1. monoclinic HfO2 in P21/c, vacancy of O, charge -2, spin 1, on the O site with 4 Hf at a mean 2.20 Å, about C1 symmetry, nucleus: O with 3 Hf at 2.02 to 2.12 Å, 3.81 Å from the atom with the most spin: hybrid DFT (HSE06) (remark: the ground state is unsure) oxygen-17 hyperfine interaction tensor eigenvalue closest to zero -2.91 MHz, intermediate-magnitude principal value of the ¹⁷O hyperfine tensor -2.93 MHz, ¹⁷O A-tensor eigenvalue of largest magnitude -6.46 MHz, A_iso^core(¹⁷O) 0.69 MHz